Simulation summary

We ran WC on tetragonal intermetallic YPd5Sn (P4/mmm) and found that its formation energy per atom is -0.68 eV/atom.
When Sr2Zn3CdO6 (C2) is calculated with SevenNet-l3i5 (machine-learned potential), the formation energy per atom is -1.74 eV/atom.
We ran DFT-HSE06 on In3Ga2P3As2 (Imm2) (remark: doubtful: it includes the strain energy of another functional's geometry) and found that its formation energy per atom is -0.38 eV/atom.
We ran HSE06+D3(BJ) on monoclinic zirconium tin selenide (ZrSn3Se8) (P2/m) and found that its formation energy per atom is -0.69 eV/atom.